Calculated properties

## zircon-type hafnium silicate, Co_Hf defect, ground-state structure at each charge state q
DFT-HSE06 results
remark: the supercell may bias an open shell's anisotropy; not checked against measurements
ΔEf (q = 0) at a hydrostatic volume change ΔV/V0 = -1.5%: -75 meV
ΔEf (q = 0) at a hydrostatic volume change ΔV/V0 = +1.5%: 58 meV
strain-induced shift in formation energy under -2% in-plane biaxial strain on (001), charge state q = 0: -294 meV
strain-induced shift in formation energy under +2% in-plane biaxial strain on (001), charge state q = 0: 136 meV
E_form(ε = -1%) − E_form(ε = 0), uniaxial σ ∥ [100], q = 0, lowest-energy orientation: -83 meV
E_form(ε = +1%) − E_form(ε = 0), uniaxial σ ∥ [100], q = 0, lowest-energy orientation: 20 meV